| compound | symmetry | system | method | result | measured |
|---|---|---|---|---|---|
| CrZn2S4 | Cm | - | r2SCAN+rVV10 | calculated density 3.94 g/cm³; energy relative to the most stable decomposition products 110 meV per atom; E_coh per atom 3.62 eV per atom; density of states at the Fermi level 0.21 per eV per atom | - |
| Bi5Ta3 | P-3m1 | - | r2SCAN+rVV10 | calculated density 11.45 g/cm³; energy relative to the most stable decomposition products 40 meV per atom; E_coh per atom 4.68 eV per atom; density of states at the Fermi level 0.55 per eV per atom | - |
| Sn (elemental tin) | P6/mmm | NSP calculation | r2SCAN+U+rVV10 | calculated density 7.29 g/cm³; density of states at the Fermi level 0.464 per eV per atom | Sn (white, tetragonal, I41/amd): density = 7.31 g/cm³ (298 K) |
| Ge3O5 | P2_1/c | - | r2SCAN+rVV10 | calculated density 5.76 g/cm³; energy relative to the most stable decomposition products 36 meV per atom; E_coh per atom 5.05 eV per atom | - |
| TaRuHfO7 | P2_1/c | - | r2SCAN+rVV10 | calculated density 8.40 g/cm³; energy relative to the most stable decomposition products 46 meV per atom; E_coh per atom 6.75 eV per atom | - |
| W4YB | Pmmn | - | r2SCAN | calculated density 14.06 g/cm³; energy relative to the most stable decomposition products 38 meV per atom; E_coh per atom 7.16 eV per atom; density of states at the Fermi level 0.41 per eV per atom | - |
| Mg4In2O6(O2) | P-1 | - | r2SCAN | calculated density 4.89 g/cm³; energy relative to the most stable decomposition products 119 meV per atom; E_coh per atom 4.70 eV per atom | - |
| MoCrGaTe4 | R3m | - | r2SCAN+rVV10 | calculated density 6.81 g/cm³; energy relative to the most stable decomposition products 64 meV per atom; E_coh per atom 3.58 eV per atom | - |
| γ-orthorhombic elemental boron | - | - | r2SCAN | calculated density 2.57 g/cm³; energy relative to the most stable decomposition products 29 meV per atom; E_coh per atom 6.16 eV per atom | density = 2.52 g/cm³ (γ (orthorhombic)); B (phase not stated): cohesive energy = 565 kJ/mol (sublimation enthalpy) |
| GaMn3Cs3AsF9 | P2 | - | r2SCAN | calculated density 5.05 g/cm³; energy relative to the most stable decomposition products 95 meV per atom; E_coh per atom 4.08 eV per atom | - |
| MnTi7HfB18 | R3m | - | r2SCAN | calculated density 5.42 g/cm³; energy relative to the most stable decomposition products 33 meV per atom; E_coh per atom 6.69 eV per atom; density of states at the Fermi level 0.13 per eV per atom | - |
| CF4 | I-42m | - | r2SCAN+rVV10 | calculated density 2.43 g/cm³; E_coh per atom 4.29 eV per atom | - |
| Au6Pd4Ni | C2/m | - | PBEsol | calculated density 16.22 g/cm³; energy relative to the most stable decomposition products 39 meV per atom; density of states at the Fermi level 0.59 per eV per atom | - |
| La2PNSe4 | P2_1 | - | r2SCAN+rVV10 | calculated density 5.37 g/cm³; energy relative to the most stable decomposition products 181 meV per atom; E_coh per atom 4.90 eV per atom | - |
| Zr2GeO2 | Pmma | - | r2SCAN | calculated density 5.83 g/cm³; energy relative to the most stable decomposition products 59 meV per atom; E_coh per atom 6.72 eV per atom; density of states at the Fermi level 0.19 per eV per atom | - |
| Sc3Se5 | C2/m | - | r2SCAN+rVV10 | calculated density 4.58 g/cm³; energy relative to the most stable decomposition products 36 meV per atom; E_coh per atom 5.09 eV per atom | - |